Computed values

Si/amorphous Ti₀.₅₀Si₀.₅₀ interface (sample 4) with C in place of Si at site 3 of layer 1 (neighboring atoms: 2 Ti and 3 Si) by HSE06 + spin-orbit coupling -> segregation energy from the bulk -0.71 eV, shift of the electron barrier -0.021 eV
the insertion of Al(NH2) into H3C-SiH3 by MP2 (Psi4) -> reaction energy -97.65 kJ/mol